Simulation summary

LuScSi2O7 (No. 5)
functional: PBEsol
electron band mass: 2.10 m_e